Computed values

At the HSE06 level, the complex formed by an oxygen-site vacancy and a magnesium-for-silicon substitution in low quartz (silica) (charge -1, spin 1/2, about C1 symmetry, nucleus: O with 2 Si at 1.61 Å, 1.61 Å from the atom with the most spin) shows an isotropic hyperfine parameter a for ¹⁷O of -79.9 MHz, an anisotropic ¹⁷O hyperfine coupling constant b (A∥ = a + 2b) of -8.06 MHz, a ¹⁷O quadrupolar coupling constant CQ of -5.51 MHz, an EFG asymmetry (Vxx − Vyy)/Vzz of 0.06, an integrated spin magnetization in the atom's Voronoi volume of 0.054 electrons and a site-projected net spin of s character (PAW sphere) of 0.009 electrons.
At the LAK ΔSCF on r²SCAN geometries level, a Zn atom (neighbours O at 1.87, 1.92, 1.98 and 2.04 Å; nearest metal Zn at 3.11 Å) in amorphous InGaZnO4 (cooled at 3 K/ps) (defect-free, quenched sample 5) (remark: not checked against measurements; a learned potential made the glass) shows a core-electron binding energy shift ΔCEBE of Zn 2p from the Zn mean in the defect-free film of -0.61 eV.